Computed values

Formula & Theory & Excess free volume [Å] \\
\hline
a Σ27(552) grain boundary in Mo & PET-MAD (a learned potential) & 0.240 \\